Task: estimate the r2SCAN+rVV10 result for RuCl2F5 (P-1).
Answer: total magnetic moment per atom 0.00 μ_B/atom

Q: What does r²SCAN give for Na<sub>4</sub>ThNp<sub>3</sub>S<sub>8</sub> (R-3m)?
A: The n(S 3p) per atom summed over filled states is 4.7 and the centre of gravity of the occupied S 3p states with respect to the Fermi energy is -4.31 eV.

Task: estimate the r²SCAN result for Chevrel-phase BaMo<sub>6</sub>S<sub>8</sub>.
Answer: L* value 71, color coordinate a* -5, b* 2 and C* value in CIELAB color space 5

Q: What does r²SCAN give for ZrCu<sub>5</sub>Al<sub>7</sub> (Imm2)?
A: The 44 component of the elastic stiffness tensor in Voigt notation is 88.6 GPa, the 55 component of the elastic stiffness tensor in Voigt notation is 77.1 GPa and the 66 component of the elastic stiffness tensor in Voigt notation is 77.5 GPa.

Task: estimate the r²SCAN result for ScHfCo<sub>2</sub> (P4/mmm).
Answer: average interband dielectric loss factor ε″ over the 800–2500 nm band 8.8

Q: What does r²SCAN give for ScPtSi (P-62m)?
A: The volume-normalised absorption cross-section of a small spherical particle in water over 400–700 nm is 15 μm²/μm³ and the volume-normalised absorption cross-section of a small spherical particle in water over 700–1350 nm is 6.2 μm²/μm³.

Q: What does r²SCAN give for Rh<sub>3</sub>Cu<sub>5</sub> (Cmmm)?
A: The average volume of rhodium atoms by Bader partitioning is 15.1 Å3 and the average volume of copper atoms by Bader partitioning is 11.0 Å3.

Task: estimate the r2SCAN+rVV10 shifted to the HSE06 gap result for Li2BeSiTe4 (I-4).
Answer: calculated excess of the optical onset over the energy gap 0.72 eV, direct absorption onset at α = 10 μm⁻¹ 2.98 eV, α at 589 nm (direct transitions only) 0.00 per μm and theoretical maximum power conversion efficiency of a 0.5 μm thick solar cell from direct absorption 4.7 %

Task: estimate the r²SCAN result for Co<sub>4</sub>SnS<sub>8</sub> (F-43m).
Answer: n(Co 3d) per atom summed over filled states 7.7, occupied Co 3d band center relative to the valence band maximum -1.45 eV, n(Sn 5s) per atom summed over filled states 1.2, occupied Sn 5s band center relative to the valence band maximum -8.64 eV, n(Sn 5p) per atom summed over filled states 1.9 and n(S 3p) per atom summed over filled states 4.5

Task: estimate the r²SCAN result for KNaSmTaO<sub>5</sub> (P4/nmm).
Answer: E(VB) − E(VB−1) 0.39 eV

Q: What does r²SCAN give for Zr<sub>2</sub>Zn<sub>3</sub>Sn (Fmmm)?
A: The ε′(633 nm) is 3.9 and the Im(ε) at 633 nm is 19.

Q: What does r²SCAN give for BaCu<sub>2</sub>Zn<sub>2</sub>As<sub>3</sub> (Cmcm)?
A: The ε′(633 nm) is 13 and the Im(ε) at 633 nm is 5.1.

Q: What does r2SCAN+rVV10 shifted to the HSE06 gap give for C<sub>11</sub>H<sub>12</sub>F<sub>3</sub>NO<sub>2</sub> (P2<sub>1</sub>)?
A: The static refractive index n(0) is 1.65, the optical dielectric constant is 2.71, the refractive index at 589 nm is 1.67, the long-wavelength refractive-index anisotropy is 0.111, the Δn at 589 nm is 0.121 and the ν<sub>d</sub> is 32.

Q: What does r²SCAN give for Cu<sub>5</sub>AuZn<sub>2</sub> (Pbam)?
A: The ε′(633 nm) is -13 and the Im(ε) at 633 nm is 4.8.

Q: What does r²SCAN give for Y<sub>4</sub>GeCBi (Cmcm)?
A: The average Bader charge of Y is 1.63 e, the average Bader charge of Ge is -2.25 e, the average Bader charge of C is -2.32 e and the average Bader charge of Bi is -1.94 e.

Task: estimate the r2SCAN+rVV10 result for C14H14ClNO6 (P-1).
Answer: volume per atom 9.2 A^3/atom